DFT results

Task: estimate the HSE06 hybrid DFT result for BN2Sc in P3m1.
Answer: computed E_gap 3.11 eV

Q: What does r2SCAN meta-GGA give for Rh4ScZnZr2 in R-3m?
A: The V/N is 16.3 Å³ per atom.